{"formula": "bare Ru(0001) slab", "case": "F atom (bonded to 3 Ru of the surface) of adsorbed atomic F, adsorbed at a surface density of 0.99 × 10¹⁴ per cm²", "xc": "r2SCAN ΔSCF on r2SCAN+rVV10 geometries", "remark": "its lab check passed, but had no case like this", "F 1s core-electron binding energy (CEBE) from EF on a scale anchored to one measured line [eV]": 683.15}
{"formula": "H–Si(100)(2×1) with one Si–H bond per dimer atom", "case": "F atom (in C2HF3O2; bonded to C; one of 3 alike) of reacted CF3COOH (inserted into a surface Si-Si bond), adsorbed at a surface density of 0.85 × 10¹⁴ per cm²", "xc": "PBEsol ΔSCF on r2SCAN+rVV10 geometries", "remark": "other products may be lower", "F 1s XPS binding energy referred to the vacuum level of the surface before adsorption and calibrated to a single measured peak [eV]": 692.67}
{"formula": "hydroxylated monoclinic HfO2(-111), with 2.3 terminal OH and 2.3 bridging OH per nm²", "case": "F atom (bonded to W, and to Hf of the surface; one of 3 alike) of intact adsorbed WF6, coverage 0.76 per nm²", "xc": "HSE06 ΔSCF on r2SCAN+rVV10 geometries", "remark": "its lab check passed, but had no case like this", "F 1s XPS binding energy referred to the vacuum level of the surface before adsorption and calibrated to a single measured peak [eV]": 690.06}
{"formula": "amorphous SiO2 with 2.1 OSiMe3 and 2.1 OH per nm²", "case": "F atom (in F5Mo; bonded to Mo; one of 5 alike) of reacted MoF6 (split into CH3F5Mo (with CH3 from the slab, with no bond to the surface) and F (on Si)), adsorbed at a surface density of 0.69 × 10¹⁴ per cm²", "xc": "HSE06 ΔSCF on r2SCAN+rVV10 geometries", "remark": "its lab check passed, but had no case like this; one small patch, and a learned potential made the glass; the surface is metastable, as it has a lower form; other products may be lower; less sure, as electrons probably drifted into a level that the hole pulls down", "F 1s XPS binding energy referred to the vacuum level of the surface before adsorption and calibrated to a single measured peak [eV]": 690.64}